Formula & Method & Remark & Result \\
\hline
P4/mmm MnPt(110) on P-4m2 InGaSb2(100) [zincblende (110)] & r²SCAN+rVV10 with HSE06 band edges & this method failed a lab check: a barrier's change between two metals on one substrate & Schottky barrier to the conduction band -0.176 eV; Schottky barrier to the valence band 0.288 eV \\
Bi on Si(110) & r²SCAN with HSE06 band edges & - & Schottky barrier to the conduction band 0.601 eV; Schottky barrier to the valence band 0.518 eV \\
Ru (0001) coating on rock salt-structured LiF (110) & r²SCAN+rVV10 & this method failed a lab check: a work of adhesion's change between two substrates & work of interfacial separation per unit area 0.610 J/m²; effective work of adhesion min(W_sep, 2γ_metal) 0.614 J/m²; wetting angle θ 144 degrees \\
orthorhombic CsCuO (110)/matlockite-type BaHCl (001) stack, lattice match 2 & r²SCAN+rVV10 & - & interface separation energy 0.140 J/m²; minimum distance across the interface d_min 3.47 Å; dipole potential step across the interface -0.383 eV \\